Computed values

AlGa6AsSb6 (Imm2, orthorhombic), -0.5% uniaxial strain along [100] by optB86b-vdW (remark: doubtful: the gap is so narrow that the bands may be crossed or inverted) -> calculated bandgap 0.04 eV
zinc-blende GaN (F-43m), -1.2% biaxial strain in the (110) plane by HSE12s -> calculated bandgap 3.29 eV; vs measured: unstrained GaN (zincblende, F-43m): band gap 3.3 eV (direct)
RhIr5Si4 (C2/m, monoclinic), +2.4% biaxial strain in the (001) plane by PET-OMat-S (machine-learned potential) -> wavenumber of the lowest-lying optical phonon at the Brillouin zone centre (negative if imaginary) 69.49 cm⁻¹
GdLuO4 (Cm, monoclinic) by PBEsol+U -> magnetization M 1.16 μB per atom